{"compound": "PbBrF", "space_group": "P4/nmm", "method": "r2SCAN meta-GGA", "K0 [GPa]": 38}
{"compound": "Cd2VO3(PO4)", "space_group": "Cm", "method": "r2SCAN+U", "K0 [GPa]": 102}